compound  symmetry  system  functional  remark  CBM effective mass [m₀]
CI₃F₃Si  C2/m, #12  pressure: 4.5 GPa  HSE06+D3  -  0.80
TiZrSr₂O₆  P4/mmm, #123  at the lattice parameters of Ca₂ZrTiO₆  revTPSS  doubtful  0.65
α-PbO2-type magnesium hydride  -  -  WC  -  0.52
Sr2Ag2SeTeF2  Cm  -  r²SCAN  -  0.28
orthorhombic-I zirconium dioxide  Pbca, #61  under +1.5% shear between [010] and [001]  GGA-PBEsol  -  1.35
carbon diselenide (CSe₂)  P4₂/mnm, #136  -  HSE06+D3  -  1.22
Al₇GaP₂As₆  Pm, #6  (100) in-plane biaxial strain of +1%  DFT-LDA  -  0.28
VNbLi₂Se₄  P-6m2, #187  -  DFT-LDA  -  1.04